- Ni3Si on Si(111), with segregated Sb: r2SCAN with HSE06 band edges (remark: this method failed its lab check) E_c − E_F at the interface 0.38 eV, E_F − E_v at the interface 0.74 eV
- Cmcm YSi(001) on Fd-3m MgAl2O4(110): r2SCAN+rVV10 with HSE06 band edges (remark: this method failed a lab check: a barrier's change between two metals on one substrate) E_c − E_F at the interface 2.37 eV, E_F − E_v at the interface 4.90 eV
- Ga_Si substitutional impurity at the NiSi(212)∥Si(001) interface, 1.69 x 10^14 cm^-2: DFT (r2SCAN) (remark: an idealized interface; this method failed its lab check) Φ_Bn 0.57 eV, p-type SBH 0.21 eV
- film of CuAl(101̄) [C2/m] on TcP₃(100) [Pnma]: r2SCAN+rVV10 with HSE06 band edges (remark: this method failed a lab check: a barrier's change between two metals on one substrate) E_c − E_F at the interface 0.30 eV, E_F − E_v at the interface 0.65 eV
- Cd(0001) on SiO2(0001) (quartz structure): r2SCAN+rVV10 with HSE06 band edges E_c − E_F at the interface 2.04 eV
- R-3m As(0001) on R-3 YI3(0001): r2SCAN+rVV10 with HSE06 band edges (remark: this method failed a lab check: a barrier's change between two metals on one substrate) E_c − E_F at the interface 0.98 eV, E_F − E_v at the interface 2.40 eV
- Zr₅Pb₃/diamond(110) contact: r2SCAN with HSE06 band edges (remark: this method failed its lab check) E_c − E_F at the interface 4.07 eV, E_F − E_v at the interface 1.22 eV
- a-Ca₀.₈Zr₀.₂O₁.₂/GaN stack: r2SCAN with hybrid band edges (remark: a learned potential made the glass; this method failed a lab check: barrier for electrons) electron barrier height 1.546 eV
- monolayer WS2 on NbN(100): r2SCAN+rVV10 with HSE06 band edges (remark: this method failed a lab check: a barrier's change between two contacts, against spectra) E_c − E_F at the interface 0.251 eV, E_F − E_v at the interface 1.816 eV
- film of MnPt(110) [P4/mmm] on Sr₂PdO₃(001) [Immm]: r2SCAN+rVV10 with HSE06 band edges (remark: this method failed a lab check: a barrier's change between two metals on one substrate) E_c − E_F at the interface 0.45 eV, E_F − E_v at the interface 1.58 eV
- Pt₃Sn(111) on top of AlF₃(011̄2): r2SCAN+rVV10 with HSE06 band edges E_c − E_F at the interface 2.26 eV
- RuAl on 3C-SiC(110): r2SCAN with HSE06 band edges (remark: this method failed its lab check) E_c − E_F at the interface 0.37 eV, E_F − E_v at the interface 1.86 eV
- film of Ti₂C(100) [Fd3̄m] on CaHCl(001) [P4/nmm]: r2SCAN+rVV10 with HSE06 band edges (remark: this method failed a lab check: a barrier's change between two metals on one substrate) E_c − E_F at the interface 1.00 eV, E_F − E_v at the interface 3.92 eV
- K on Ga2AsP(110): r2SCAN with HSE06 band edges (remark: this method failed a lab check: a barrier's change between two contacts on one III–V crystal; this method failed a lab check: a barrier's change between two nitrides or other such compounds on Si or Ge) E_c − E_F at the interface 1.09 eV, E_F − E_v at the interface 0.72 eV
- Fm-3m Au(110) on P63/mmc SrCuAs(10-10): r2SCAN+rVV10 with HSE06 band edges (remark: this method failed a lab check: a barrier's change between two metals on one substrate) E_c − E_F at the interface 0.70 eV, E_F − E_v at the interface -0.18 eV
- film of Cr₅B₃(001) [I4/mcm] on InI(010) [Cmcm]: r2SCAN+rVV10 with HSE06 band edges (remark: this method failed a lab check: a barrier's change between two metals on one substrate) E_c − E_F at the interface 0.62 eV, E_F − E_v at the interface 0.79 eV
- film of ThTe(110) [Pm3̄m] on LaYO₃(110) [Pnma]: r2SCAN+rVV10 with HSE06 band edges (remark: this method failed a lab check: a barrier's change between two metals on one substrate) E_c − E_F at the interface 1.75 eV, E_F − E_v at the interface 4.60 eV
- Sb(0001) on top of TeO₂(101): r2SCAN+rVV10 with HSE06 band edges E_c − E_F at the interface 1.62 eV
- W(110) on Zr-ended SrZrO3(010) (orthorhombic perovskite structure): r2SCAN+rVV10 with HSE06 band edges E_c − E_F at the interface 1.61 eV
- ZrNi₂Ga/AlSb(001) contact: r2SCAN with HSE06 band edges (remark: this method failed its lab check) E_c − E_F at the interface 0.84 eV, E_F − E_v at the interface 0.73 eV
- Ru(0001)/1L TiS₃ junction: r2SCAN+rVV10 with HSE06 band edges (remark: the sheet didn't stay whole; this method failed a lab check: a barrier's change between two contacts, against spectra) E_c − E_F at the interface 0.13 eV, E_F − E_v at the interface 0.985 eV
- film of V(100) [Im3̄m] on AlN(101̄0) [P6₃mc]: r2SCAN+rVV10 with HSE06 band edges (remark: this method failed a lab check: a barrier's change between two metals on one substrate) E_c − E_F at the interface 1.73 eV, E_F − E_v at the interface 3.91 eV
- Pt(100)/1L SnS junction: r2SCAN+rVV10 with HSE06 band edges (remark: the sheet didn't stay whole; this method failed a lab check: a barrier's change between two contacts, against spectra) E_c − E_F at the interface 0.956 eV, E_F − E_v at the interface 1.182 eV
- a-Sn₀.₇Ta₀.₃O₂.₁₅/GaN stack: r2SCAN with hybrid band edges (remark: a learned potential made the glass; this method failed a lab check: barrier for electrons) electron barrier height -0.328 eV
- IrSi/Si(001) contact, with B segregated at the interface: r2SCAN with HSE06 band edges (remark: this method failed its lab check) E_c − E_F at the interface 0.73 eV, E_F − E_v at the interface 0.39 eV
- Ag(111)/1L α-In₂Se₃ (octahedral In down) junction: r2SCAN+rVV10 with HSE06 band edges (remark: this method failed a lab check: a barrier's change between two contacts, against spectra) E_c − E_F at the interface -0.519 eV, E_F − E_v at the interface 2.057 eV
- Ru(112̄0)/1L GaS junction: r2SCAN+rVV10 with HSE06 band edges (remark: this method failed a lab check: a barrier's change between two contacts, against spectra) E_c − E_F at the interface 0.896 eV, E_F − E_v at the interface 2.378 eV
- Fd-3m SrPd2(100) on Cm InGa3N4(010) [wurtzite (11-20)]: r2SCAN+rVV10 with HSE06 band edges (remark: this method failed a lab check: a barrier's change between two metals on one substrate) E_c − E_F at the interface 0.72 eV, E_F − E_v at the interface 1.47 eV
- IrGe/SiGe(110) contact: r2SCAN with HSE06 band edges E_c − E_F at the interface 0.86 eV, E_F − E_v at the interface 0.18 eV
- RuZn₃/GaN(0001) contact: r2SCAN with HSE06 band edges (remark: this method failed its lab check) E_c − E_F at the interface 1.40 eV, E_F − E_v at the interface 1.75 eV
- ZrSi₂/Si interface with ZrSi₂(010) ∥ Si(001): DFT (r2SCAN) (remark: an idealized interface; this method failed its lab check) Φ_Bn 0.24 eV, p-type SBH 0.54 eV
- film of TiSi(210) [Pnma] on SnO₂(100) [P4₂/mnm]: r2SCAN+rVV10 with HSE06 band edges (remark: this method failed a lab check: a barrier's change between two metals on one substrate) E_c − E_F at the interface -0.42 eV, E_F − E_v at the interface 3.28 eV